DFT results

According to r2SCAN ΔSCF on r2SCAN+rVV10 geometries, a surface Zr atom (bonded to 6 O, and to N of the adsorbate; 1.6 Å below the adsorbate-free surface's top heavy atom) beside intact adsorbed N2H4 on hydroxylated monoclinic ZrO2(-111), with 4.5 bridging OH per nm² (coverage 0.75 per nm²) (remark: its lab check passed, but had no case like this; its calibration, in a metal, may not carry over; less sure for a transition metal in a compound) has a core-level Zr 3d5/2 binding energy (from the vacuum level of the adsorbate-free surface, calibrated to one measured line) of 185.84 eV.